DFT (LDA) gives the (001) facet of B1 cadmium(II) oxide (11.7 Å film) a WF of 5.12 eV.